DFT results

Task: estimate the r2SCAN result for a neutral V_{Hg} center (site 3 of 7) in ordered Cd0.125Hg0.875S0.5Se0.5 in Pm (32-atom simulation cell).
Answer: mean outward relaxation of the nearest neighbours around the defect -0.179 angstrom and maximum host-atom displacement 0.268 angstrom

Q: What does r2SCAN give for CdHg6SeTe2S4 in Cm?
A: The Debye characteristic temperature from elastic data is 146.5 K.

Task: estimate the optB88-vdW result for ordered LaIn1.5Al0.5 in Fmmm.
Answer: electronic density of states near the Fermi level (within about 0.4 eV) 0.580 states/eV per atom

Q: What does r2SCAN give for ZnSe(11-20) surface in R3m (d_slab = 6.0 Å)?
A: The conduction band minimum below the vacuum level is 3.40 eV.
In the lab, ZnSe (cubic, F-43m) shows an electron affinity of 4.09 eV.

Task: estimate the HISS result for a neutral Pd_{i} center in Y3RhPd2InSn2 in Cm (27-atom simulation cell).
Answer: electronic density of states near the Fermi level (within about 0.4 eV) 0.342 states/eV per atom

Task: estimate the HISS+SOC result for Sr2Ca2SbBiO(100) surface in I4mm (d_slab = 4.8 Å).
Answer: calculated E_gap 0.77 eV

Q: What does PBEsol give for Nb3GaN in Cmcm?
A: The cell volume per atom is 14.2 Å3/atom.

Task: estimate the rev-vdW-DF2 result for TiAgAl2 in P4mm (remark: doubtful: it includes the strain energy of another functional's geometry).
Answer: enthalpy of formation -0.12 eV atom⁻¹

Q: What does r2SCAN give for PtAuAg2(110) surface in Pmm2 (d_slab = 9.2 Å) (remark: doubtful)?
A: The electronic density of states near the Fermi level (within about 0.2 eV) is 0.346 states/eV per atom.

Q: What does PBEsol give for Tl3OAt(10-10) surface in P6_3/mmc (d_slab = 12.4 Å)?
A: The surface energy is 0.13 J m⁻².

Task: estimate the HSE06+D3(BJ) result for a neutral Mo vacancy (next to 2 Mo, 5 Se and 1 Te) in Mo2Se3Te in Pm (24-atom cell, from the pure elements) (remark: doubtful: it includes the strain energy of another functional's geometry).
Answer: ΔEf 3.27 eV

Q: What does HSE06 give for a neutral Sb vacancy (next to 4 Al) in In3Al3As4Sb2 in Cm (36-atom cell)?
A: The calculated largest Eg near the Fermi energy is 0.630 eV and the calculated HOMO-LUMO energy gap ΔEHL is 0.000 eV.

Q: What does PET-OMat-S (machine-learned potential) give for ordered Cd0.5Hg0.5S0.5Se0.5 in P3m1?
A: The Voigt–Reuss–Hill shear modulus is 15.49 GPa, the aggregate Young's modulus Y (VRH) is 41.82 GPa, the elastic stiffness constant C11 is 67.58 GPa, the elastic stiffness constant C12 is 38.77 GPa, the elastic stiffness constant C13 is 31.65 GPa and the elastic stiffness constant C33 is 78.85 GPa.

Q: What does r2SCAN give for a neutral Ag_{Sn} center in Ag3SnSe3 in R-3 (28-atom simulation cell)?
A: The mean outward relaxation of the nearest neighbours around the defect is -0.041 angstrom and the maximum host-atom displacement is 0.935 angstrom.

Task: estimate the HSE06 result for a neutral Se-on-S antisite in Ba2Cu2SSe2 in C2/m (28-atom cell).
Answer: maximum host-atom displacement 0.110 angstrom

Task: estimate the PBEsol+U result for MgMnBi2S4Br2 in C2/m (remark: not the ground state).
Answer: largest on-site spin moment 4.560 Bohr magnetons

Task: estimate the TASK result for a thin film exposing the (0001) face of Au2Ag3 (film thickness ~12 Å, {111}-oriented with respect to the parent cubic axes, Cu in place of the outermost Ag) (remark: doubtful).
Answer: work function Φ 4.16 eV

Q: What does optB88-vdW give for ZrIrSn in P-62c?
A: The electronic density of states near the Fermi level (within about 0.4 eV) is 0.383 states/eV per atom.

Task: estimate the HSE06 result for Al2MnWO8(010) surface in Cmmm (d_slab = 9.7 Å) (remark: doubtful: it includes the strain energy of another functional's geometry).
Answer: surface energy 0.33 J m⁻²

Q: What does PBEsol give for a (001) film of Zr4NbC4 (about 9 Å thick (on the ordered crystal's own axes), with Ge for the outermost C)?
A: The work function Φ is 4.47 eV.

Q: What does HSE06 give for a neutral Fe_{S} center in FeNi2S4 in I4_1/amd (28-atom simulation cell) (remark: doubtful)?
A: The total magnetic moment per cell is 9.998 Bohr magnetons and the largest on-site spin moment is 3.504 Bohr magnetons.

Task: estimate the r2SCAN+rVV10 result for RuPtNi2Al2(110) surface in P4mm (d_slab = 5.9 Å).
Answer: calculated E_gap 0.00 eV

Q: What does PBEsol give for a neutral Mg_{Ti} center (site 3 of 3) in MgTi5Ni6 in C2/m (24-atom simulation cell)?
A: The electronic density of states near the Fermi level (within about 0.4 eV) is 0.888 states/eV per atom.

Q: What does LDA give for Zn substituting for Co in RhCo8S8 in I4/mmm (1 in 16) (remark: doubtful: it includes the strain energy of another functional's geometry)?
A: The substitutional energy is 1.51 eV.